{"formula": "nowackiite (Zn3Cu6As4S12)", "case": "(10-11) surface, terminated by Zn (out of ZnS) over S (out of AsS) and Cu, from the bulk band edges", "xc": "HSE06 hybrid DFT", "EA [eV]": 3.9}
{"formula": "Sc2Ba3O7", "sg": "I4/mmm", "case": "(101) surface, terminated by half a layer of Ba over O, Ba and O", "xc": "r2SCAN meta-GGA", "E_vac − EF [eV]": 3.9}
{"formula": "inverse spinel SnZn2O4", "sg": "P4122", "case": "v_O center, site 8d at 0.01 0.26 0.76", "xc": "r2SCAN with HSE06 band edges", "remark": "further charges may be stable", "(1+/2+) thermodynamic transition level above the valence band edge [eV]": 2.26, "(1+/2+) thermodynamic transition level below the conduction band edge [eV]": 1.00, "(0/1+) thermodynamic transition level above the valence band edge [eV]": 2.32, "donor ionization energy (0/1+) [eV]": 0.94}
{"formula": "V2Ba2O7", "sg": "C2/m", "case": "(110) surface, terminated by O over O and Ba, from the bulk band edges", "xc": "HSE06 hybrid DFT", "ionization potential [eV]": 6.8}
{"formula": "ScPS4", "sg": "P-1", "case": "(011) surface, terminated by S over S and Sc", "xc": "r2SCAN+rVV10", "Δz of surface S (positive away from the slab center) [angstrom]": -0.58}
{"formula": "Mg2SrAs2", "sg": "P-3m1", "case": "Al_Mg center", "xc": "HSE06 hybrid DFT", "remark": "further charges may be stable", "(0/1+) thermodynamic transition level above the valence band edge [eV]": 1.92, "donor ionization energy (0/1+) [eV]": 0.03}
{"formula": "La3Ta2N6", "sg": "I4/mmm", "case": "(101) surface, ending in half a plane of La over N, La and N", "xc": "r2SCAN meta-GGA", "surface energy σ [J/m^2]": 1.6}
{"formula": "C8H4N4O2Pb", "sg": "C2221", "case": "(111) surface, terminated by H over N and, on the other side, terminated by H over 2 N", "xc": "r2SCAN+rVV10", "average surface energy of the two slab faces [J/m^2]": 0.28, "energy of occupied surface states above the valence band maximum [eV]": 0.43, "directionally averaged mean tensile surface stress f [N/m]": 0.1}
{"formula": "antiperovskite AlGd3C", "case": "v_C[0] center, C-rich", "xc": "r2SCAN meta-GGA", "unrelaxed defect formation energy [eV]": 1.10, "change in total magnetic moment [μB]": 0.2}
{"formula": "B-beta SnCsI3", "case": "(100) surface, terminated by I over CsSnI", "xc": "r2SCAN+rVV10", "direction-averaged surface stress (tensile positive) [N/m]": 0.1}
{"formula": "Ti3Bi4O12", "sg": "Pc", "case": "O_i center, in the growth that favours it most", "xc": "r2SCAN with HSE06 band edges", "remark": "further charges may be stable", "defect formation energy of the 0 charge state for EF at the valence band edge [eV]": 1.92, "defect formation energy of the -1 charge state for EF at the valence band edge [eV]": 4.07, "defect formation energy of the -2 charge state for EF at the valence band edge [eV]": 5.65}
{"formula": "SnYb2", "sg": "P63/mmc", "case": "(10-10) surface, terminated by half a layer of Yb over YbSn", "xc": "r2SCAN meta-GGA", "direction-averaged surface stress (tensile positive) [N/m]": 0.4}
{"formula": "Ru3Mo", "sg": "P-6m2", "case": "Al as a dilute alloying solute", "xc": "r2SCAN meta-GGA", "remark": "it replaces Ru", "enthalpy of dissolution per solute atom at saturation [eV]": 0.64, "misfit volume ΔV [Å³ per solute atom]": 0.6}
{"formula": "HfS3", "sg": "Cmcm", "case": "Se_S center, site 8g at 0.2 0.91 0.25", "xc": "r2SCAN+rVV10 with HSE06 band edges", "(2-/0) thermodynamic transition level above the valence band edge [eV]": 1.67, "(2-/0) thermodynamic transition level below the conduction band edge [eV]": 0.12}
{"formula": "Cs2TlBr5", "sg": "Pnma", "case": "(101) surface, ending in 2 Br over Cs, TlBr (out of CsTlBr), Cs (out of CsTlBr), Br and 2 Br, from the bulk band edges", "xc": "r2SCAN+rVV10", "EA [eV]": 4.3}
{"formula": "SnTiO4", "sg": "Cm", "case": "Al_Sn center, site 2a at 0.68 0 0.15", "xc": "r2SCAN with HSE06 band edges", "spectral width of the emission at T = 300 K (e⁻ capture, initial q = 0) [eV]": 0.68}
{"formula": "MoNCl3", "sg": "P-1", "xc": "r2SCAN+rVV10", "exfoliation energy per unit area [meV/Å²]": 10.5, "exfoliation energy per atom [meV/atom]": 38, "ionisation energy I of the free-standing layer [eV]": 8.03, "electron affinity of an isolated layer [eV]": 6.04, "layer thickness between outermost atomic planes [angstrom]": 5.97}
{"formula": "GaAlSb2", "sg": "I-42d", "case": "Fe on Ga's site", "xc": "r2SCAN+rVV10 with HSE06 band edges", "unpaired-electron count n_unp at a net charge of 0": 5, "unpaired-electron count n_unp at a net charge of -1": 4, "unpaired-electron count n_unp at a net charge of -2": 3}
{"formula": "Cu2Mg2Sr3As4", "sg": "P-3m1", "case": "Mg_Cu center, in the growth that favours it most", "xc": "r2SCAN with HSE06 band edges", "defect formation energy of the +1 charge state for EF at the valence band edge [eV]": 0.60, "defect formation energy of the 0 charge state for EF at the valence band edge [eV]": 1.56}
{"formula": "Ga8SbAs7", "sg": "F-43m", "case": "interstitial H, in the growth that favours it most", "xc": "r2SCAN with HSE06 band edges", "defect formation energy with EF halfway between the VBM and CBM [eV]": 2.00}
{"formula": "TaNbMn2", "sg": "P4/mmm", "case": "(001) surface, ending in Mn over Ta and, on the other side, ending in Nb over Mn", "xc": "r2SCAN meta-GGA", "average surface energy of the two slab faces [J/m^2]": 3.64, "directionally averaged mean tensile surface stress f [N/m]": 2.8}
{"formula": "L12 PtNi3", "case": "S as a dilute alloying solute", "xc": "r2SCAN meta-GGA", "remark": "it replaces Pt; with a chemical potential of -0.36 eV for the replaced atom", "solution energy relative to the elemental solute [eV]": 0.43}
{"formula": "SnSr2O4", "sg": "Cmce", "case": "(110) surface, terminated by O over O and Sr, from the bulk band edges", "xc": "r2SCAN meta-GGA", "EA [eV]": 2.3}
{"formula": "CuEuP", "sg": "P63/mmc", "case": "(10-11) surface, terminated by half a layer of Eu over Cu", "xc": "r2SCAN meta-GGA", "E_vac − EF [eV]": 2.4}
{"formula": "corundum (Al2O3)", "case": "(Zn_Al + Zr_Al) complex", "xc": "HSE06 hybrid DFT", "remark": "Zn_Al–Zr_Al(-3) has rearranged away from the named sites; some electrons of Zn_Al–Zr_Al(-3) may be the host's own", "metastable (3-/2-) thermodynamic transition level above the valence band edge [eV]": 7.78, "metastable (3-/2-) thermodynamic transition level below the conduction band edge [eV]": 0.33}
{"formula": "rhombohedral TiBaO3", "case": "F_O center", "xc": "r2SCAN with HSE06 band edges", "remark": "further charges may be stable", "unpaired-electron count n_unp at a net charge of +1": 0.00, "unpaired-electron count n_unp at a net charge of 0": 1}
{"formula": "LaSr2N2", "sg": "R-3m", "xc": "r2SCAN+rVV10", "exfoliation energy per unit area [meV/Å²]": 65.3, "exfoliation energy per atom [meV/atom]": 161, "exfoliation energy for a more favorable stacking order [meV/Å²]": 65.8, "single-layer electronic density of states at the Fermi energy [per eV per atom]": 0.44, "single-layer work function Φ [eV]": 3.63}
{"formula": "β-Si3N4", "sg": "P63/m", "case": "(B_Si + Hf_Si) complex", "xc": "HSE06 hybrid DFT", "remark": "some electrons of B_Si–Hf_Si(-3) may be the host's own", "total magnetic moment in charge state -3 [μB]": 0}
{"formula": "Cd3HgTe4", "sg": "I-42m", "case": "Fe_Cd center, site 2b at 0 0 0.5, in the growth that favours it most", "xc": "r2SCAN+rVV10 with HSE06 band edges", "defect formation energy of the +1 charge state for EF at the valence band edge [eV]": 0.11, "defect formation energy of the 0 charge state for EF at the valence band edge [eV]": 0.45, "defect formation energy of the -1 charge state for EF at the valence band edge [eV]": 1.76}
{"formula": "ZrHf3O8", "sg": "P-1", "case": "Zr_Hf center, site 2i at 0.22 0.21 0.48, in the growth that favours it most", "xc": "r2SCAN with HSE06 band edges", "defect formation energy of the 0 charge state for EF at the valence band edge [eV]": 0.19, "defect formation energy of the -1 charge state for EF at the valence band edge [eV]": 5.81, "defect formation energy of the -2 charge state for EF at the valence band edge [eV]": 11.59}
{"formula": "Au2BaGeTe4", "sg": "I222", "case": "(010) surface, terminated by 2 Te over BaAu2Ge", "xc": "r2SCAN+rVV10", "surface energy σ [J/m^2]": 0.3}
{"formula": "Pd5Ti3", "sg": "P4/mmm", "case": "(110) surface, terminated by Pd5Ti3 over Pd5Ti3", "xc": "r2SCAN meta-GGA", "E_vac − EF [eV]": 4.3}